Computed values

Sb substituting for Si at the (111) twin boundary in MnP-type NiSi, substituting for Si 1.1 Å from the boundary plane, one solute atom per 1.14 nm²
functional: r2SCAN
remark: not checked against measurements
segregation energy from a substitutional site in bulk NiSi (negative if bound): -0.19 eV